Calculated properties

Task: estimate the r²SCAN (CP2K, relaxed, cutoff ry: 1200, force limit: 0.025) result for sulfur diffusing across site 12 along the 136° Si³⁺-O-Si⁴⁺ bridge at the SiO2/Si(110) interface (model C).
Answer: migration barrier 0.87 eV

Q: What does r²SCAN (VASP, on a learned potential's structure, mesh: 2) give for Si migration along the Si⁰-Si²⁺-O path at the Si(110)/SiO2 interface under -0.1% strain (model D, entry 5, Si-Si bond length 2.35 Å, Si-O-Si bond angle 123°)?
A: The migration barrier is 1.81 eV.

Q: What does r²SCAN (VASP, relaxed, mesh: 3) give for boron diffusing via Si⁰–Si³⁺–O at the SiO2/Si(110) interface strained by -1.2% (model A, entry 34: d(Si–Si) = 2.42 Å, ∠Si–O–Si = 143°)?
A: The migration barrier is 1.82 eV.

Q: What does HSE06 (VASP, on relaxed structures) give for an elementary O diffusion step along Si–O–Si, with both Si atoms in the +4 oxidation state, in noncrystalline SiO2 (model A, across 2, 123° Si–O–Si angle)?
A: The migration barrier is 1.05 eV.

Task: estimate the r²SCAN (VASP, relaxed, force limit: 0.02) result for the C hop via Si³⁺-O-Si⁴⁺ at the Si(110)–SiO2 interface (model A, crossing site 1, ∠Si-O-Si = 125°, ε = -0.1%).
Answer: migration barrier 1.80 eV